Calculated properties

| Compound | System | Functional | Remark | Thermodynamic threshold energy at 0 K [eV] |
|---|---|---|---|---|
| reaction TiF₃(g) + e⁻ → TiF₂⁺(g) + F(g) + 2e⁻ | - | PBE0-D3(BJ)//ωB97X-D3(BJ) | not checked against measurements | 14.10 |
| gas-phase dissociative ionization e⁻ + APTES → Si(OEt)3⁺ + NH2CH2CH2CH2 + 2 e⁻ | parent molecule: (3-aminopropyl)triethoxysilane | PBE0-D3(BJ)//ωB97X-D3(BJ) | not checked against measurements | 9.74 |